When a neutral palladium vacancy (V(Pd)) (site 1 of 3) in Al3Pd4La2Si (P-4m2, tetragonal) (periodic cell with 30 atoms) is calculated with HISS, the density of states within about 0.4 eV of the Fermi level is 0.441 states/eV per atom. We ran HSE06 on substitutional mercury on the gallium site (Hg(Ga)) (site 2 of 2) in Ga3V (I4/mmm, tetragonal) (substituted fraction x = 1/27) and found that its density of states within about 0.4 eV of the Fermi level is 0.215 states/eV per atom. We ran TM on a neutral palladium vacancy (V(Pd)) (next to 3 La and 6 Sn) in SnPdLa (P31m, trigonal) (periodic cell with 27 atoms) and found that its density of states within about 0.4 eV of the Fermi level is 0.496 states/eV per atom. We ran GGA-PBEsol on Ge substituting for C in rock-salt ZrC (Fm-3m) (1 in 16) and found that its density of states within about 0.4 eV of the Fermi level is 0.172 states/eV per atom. When substitutional antimony on the silicon site (Sb(Si)) in Ni3CoSi8 (Fmmm, orthorhombic) (substituted fraction x = 1/16) is calculated with GGA-PBEsol, the density of states within about 0.4 eV of the Fermi level is 0.255 states/eV per atom. We ran LDA on AlGa7N5As3 (P3m1, trigonal) and found that its density of states within about 0.4 eV of the Fermi level is 0.089 states/eV per atom. We ran GGA-PBEsol on substitutional tantalum on the zirconium site (Ta(Zr)) (12-fold site) in Zr5Te4 (I4/m, tetragonal) (4% Ta-doped) and found that its density of states within about 0.4 eV of the Fermi level is 0.609 states/eV per atom. When substitutional rhodium on the nickel site (Rh(Ni)) in CuNiCoTi (F-43m, cubic) (substituted fraction x = 1/8) is calculated with HSEsol, the density of states within about 0.4 eV of the Fermi level is 0.220 states/eV per atom. We ran HSE06 on a neutral platinum vacancy (V(Pt)) (site 1 of 7) in Pt7Ru5 (Cm, monoclinic) (periodic cell with 36 atoms) and found that its density of states within about 0.4 eV of the Fermi level is 0.708 states/eV per atom. We ran HSE06 on Ge substituting for Sn (next to 1 Pt and 1 Sn) in Sr3PtSn3 (P-1) (1 in 12) and found that its density of states within about 0.4 eV of the Fermi level is 0.342 states/eV per atom. We ran MS-B86bl on Al2CuMo (Cmmm, orthorhombic) and found that its density of states within about 0.4 eV of the Fermi level is 0.379 states/eV per atom. When substitutional iron on the cobalt site (Fe(Co)) in cobalt(II) sulfide (P-3m1, trigonal) (substituted fraction x = 1/18) is calculated with BLYP, the density of states within about 0.4 eV of the Fermi level is 0.790 states/eV per atom.